DFT results

1. 2H-WS2 (P63/mmc) with As on 1% of the S sites (3.7×10²⁰ cm⁻³), bulk layered crystal, periodic array of neutral dopants, at the undoped r2SCAN+rVV10 lattice, no spin-orbit coupling: r2SCAN on r2SCAN+rVV10 geometries (remark: not checked against measurements) energy of the conduction valley at 0.25 of the way from K to H relative to the band edge (undoped host) 0.169 eV, change on doping in the energy of the conduction valley at 0.25 of the way from K to H relative to the band edge 0.004 eV
2. 2H-MoSe2 (P63/mmc) with As on 2.08% of the Se sites (6.7×10²⁰ cm⁻³), bulk layered crystal, periodic array of neutral dopants, at the undoped r2SCAN+rVV10 lattice, no spin-orbit coupling: r2SCAN on r2SCAN+rVV10 geometries (remark: not checked against measurements) energy of the conduction valley at 0.25 of the way from K to H relative to the band edge (undoped host) 0.179 eV, change on doping in the energy of the conduction valley at 0.25 of the way from K to H relative to the band edge -0.006 eV, depth of the valence valley at K below the valence band edge (undoped host) 0.323 eV, change on doping in the depth of the valence valley at K below the valence band edge -0.022 eV
3. 2H-WSe2 (P63/mmc) with V on 2% of the W sites (3.2×10²⁰ cm⁻³), bulk layered crystal, periodic array of neutral dopants, at the undoped r2SCAN+rVV10 lattice, no spin-orbit coupling: r2SCAN on r2SCAN+rVV10 geometries (remark: not checked against measurements) energy of the conduction valley at 0.25 of the way from K to H relative to the band edge (undoped host) 0.255 eV, change on doping in the energy of the conduction valley at 0.25 of the way from K to H relative to the band edge -0.008 eV, depth of the valence valley at K below the valence band edge (undoped host) 0.225 eV, change on doping in the depth of the valence valley at K below the valence band edge -0.025 eV
4. Br-doped 2H-WS2 (P63/mmc) with 2.08% of S sites substituted (7.7×10²⁰ cm⁻³), neutral dopants periodically arranged in the layered bulk, cell fixed to the undoped r2SCAN+rVV10 one, spin-orbit interaction omitted: TASK on r2SCAN+rVV10 geometries (remark: not checked against measurements; its carriers are neither clearly free nor bound) energy of the conduction valley at 0.25 of the way from K to H relative to the band edge (undoped host) 0.022 eV
5. 2H-MoSe2 (P63/mmc) with 12.5% of the Mo atoms replaced by Ta (2.0×10²¹ cm⁻³), neutral dopants periodically arranged in the layered bulk, cell fixed to the undoped r2SCAN+rVV10 one, spin-orbit interaction omitted: HSE06 on r2SCAN+rVV10 geometries (remark: not checked against measurements) energy of the conduction valley at 0.25 of the way from K to H relative to the band edge (undoped host) 0.171 eV, change on doping in the energy of the conduction valley at 0.25 of the way from K to H relative to the band edge 0.027 eV, depth of the valence valley at K below the valence band edge (undoped host) 0.274 eV, change on doping in the depth of the valence valley at K below the valence band edge 0.066 eV
6. 2H-WSe2 (P63/mmc) with 12.5% of the W atoms replaced by Ta (2.0×10²¹ cm⁻³), neutral dopants periodically arranged in the layered bulk, cell fixed to the undoped r2SCAN+rVV10 one, spin-orbit interaction omitted: r2SCAN on r2SCAN+rVV10 geometries (remark: not checked against measurements) energy of the conduction valley at 0.25 of the way from K to H relative to the band edge (undoped host) 0.255 eV, change on doping in the energy of the conduction valley at 0.25 of the way from K to H relative to the band edge 0.045 eV, depth of the valence valley at K below the valence band edge (undoped host) 0.225 eV, change on doping in the depth of the valence valley at K below the valence band edge 0.054 eV
7. As-doped 2H-WSe2 (P63/mmc) with 1% of Se sites substituted (3.2×10²⁰ cm⁻³), neutral dopants periodically arranged in the layered bulk, cell fixed to the undoped r2SCAN+rVV10 one, spin-orbit interaction omitted: LAK on r2SCAN+rVV10 geometries (remark: not checked against measurements) energy of the conduction valley at 0.25 of the way from K to H relative to the band edge (undoped host) 0.260 eV, change on doping in the energy of the conduction valley at 0.25 of the way from K to H relative to the band edge -0.002 eV, depth of the valence valley at K below the valence band edge (undoped host) 0.223 eV, change on doping in the depth of the valence valley at K below the valence band edge -0.011 eV
8. P-doped 2H-MoSe2 (P63/mmc) with 1.56% of Se sites substituted (5.0×10²⁰ cm⁻³), neutral dopants periodically arranged in the layered bulk, cell fixed to the undoped r2SCAN+rVV10 one, spin-orbit interaction omitted: LAK on r2SCAN+rVV10 geometries (remark: not checked against measurements) energy of the conduction valley at 0.25 of the way from K to H relative to the band edge (undoped host) 0.172 eV, change on doping in the energy of the conduction valley at 0.25 of the way from K to H relative to the band edge -0.015 eV, depth of the valence valley at K below the valence band edge (undoped host) 0.315 eV, change on doping in the depth of the valence valley at K below the valence band edge 0.033 eV
9. 2H-WSe2 (P63/mmc) with 6.25% of the Se atoms replaced by As (2.0×10²¹ cm⁻³), neutral dopants periodically arranged in the layered bulk, cell fixed to the undoped r2SCAN+rVV10 one, spin-orbit interaction omitted: TASK on r2SCAN+rVV10 geometries (remark: not checked against measurements) energy of the conduction valley at 0.25 of the way from K to H relative to the band edge (undoped host) 0.096 eV, change on doping in the energy of the conduction valley at 0.25 of the way from K to H relative to the band edge -0.001 eV, depth of the valence valley at K below the valence band edge (undoped host) 0.222 eV, change on doping in the depth of the valence valley at K below the valence band edge 0.125 eV
10. 2H-WSe2 (P63/mmc) with P on 6.25% of the Se sites (2.0×10²¹ cm⁻³), bulk layered crystal, periodic array of neutral dopants, at the undoped r2SCAN+rVV10 lattice, no spin-orbit coupling: r2SCAN on r2SCAN+rVV10 geometries (remark: not checked against measurements) energy of the conduction valley at 0.25 of the way from K to H relative to the band edge (undoped host) 0.255 eV, change on doping in the energy of the conduction valley at 0.25 of the way from K to H relative to the band edge -0.066 eV, depth of the valence valley at K below the valence band edge (undoped host) 0.225 eV, change on doping in the depth of the valence valley at K below the valence band edge 0.269 eV
11. 2H-WSe2 (P63/mmc) with 12.5% of the W atoms replaced by Nb (2.0×10²¹ cm⁻³), neutral dopants periodically arranged in the layered bulk, cell fixed to the undoped r2SCAN+rVV10 one, spin-orbit interaction omitted: TASK on r2SCAN+rVV10 geometries (remark: not checked against measurements) energy of the conduction valley at 0.25 of the way from K to H relative to the band edge (undoped host) 0.096 eV, change on doping in the energy of the conduction valley at 0.25 of the way from K to H relative to the band edge 0.068 eV, depth of the valence valley at K below the valence band edge (undoped host) 0.222 eV, change on doping in the depth of the valence valley at K below the valence band edge 0.061 eV
12. 2H-MoSe2 (P63/mmc) with As on 1% of the Se sites (3.2×10²⁰ cm⁻³), bulk layered crystal, periodic array of neutral dopants, at the undoped r2SCAN+rVV10 lattice, no spin-orbit coupling: TASK on r2SCAN+rVV10 geometries (remark: not checked against measurements) energy of the conduction valley at 0.25 of the way from K to H relative to the band edge (undoped host) 0.032 eV, change on doping in the energy of the conduction valley at 0.25 of the way from K to H relative to the band edge -0.002 eV, depth of the valence valley at K below the valence band edge (undoped host) 0.330 eV, change on doping in the depth of the valence valley at K below the valence band edge -0.022 eV
13. 2H-MoSe2 (P63/mmc) with 6.25% of the Se atoms replaced by N (2.0×10²¹ cm⁻³), neutral dopants periodically arranged in the layered bulk, cell fixed to the undoped r2SCAN+rVV10 one, spin-orbit interaction omitted: TASK on r2SCAN+rVV10 geometries (remark: not checked against measurements; its carriers are neither clearly free nor bound) energy of the conduction valley at 0.25 of the way from K to H relative to the band edge (undoped host) 0.033 eV, change on doping in the energy of the conduction valley at 0.25 of the way from K to H relative to the band edge -0.294 eV, depth of the valence valley at K below the valence band edge (undoped host) 0.329 eV
14. 2H-MoSe2 (P63/mmc) with 6.25% of the Se atoms replaced by Cl (2.0×10²¹ cm⁻³), neutral dopants periodically arranged in the layered bulk, cell fixed to the undoped r2SCAN+rVV10 one, spin-orbit interaction omitted: HSE06 on r2SCAN+rVV10 geometries (remark: not checked against measurements; its carriers are neither clearly free nor bound) energy of the conduction valley at 0.25 of the way from K to H relative to the band edge (undoped host) 0.171 eV, depth of the valence valley at K below the valence band edge (undoped host) 0.274 eV, change on doping in the depth of the valence valley at K below the valence band edge -0.036 eV
15. 2H-WS2 (P63/mmc) with 6.25% of the S atoms replaced by N (2.3×10²¹ cm⁻³), neutral dopants periodically arranged in the layered bulk, cell fixed to the undoped r2SCAN+rVV10 one, spin-orbit interaction omitted: r2SCAN on r2SCAN+rVV10 geometries (remark: not checked against measurements; its carriers are neither clearly free nor bound) energy of the conduction valley at 0.25 of the way from K to H relative to the band edge (undoped host) 0.169 eV, change on doping in the energy of the conduction valley at 0.25 of the way from K to H relative to the band edge -0.269 eV
16. 2H-WS2 (P63/mmc) with Cl on 1% of the S sites (3.7×10²⁰ cm⁻³), bulk layered crystal, periodic array of neutral dopants, at the undoped r2SCAN+rVV10 lattice, no spin-orbit coupling: r2SCAN on r2SCAN+rVV10 geometries (remark: not checked against measurements; its carriers are neither clearly free nor bound) energy of the conduction valley at 0.25 of the way from K to H relative to the band edge (undoped host) 0.169 eV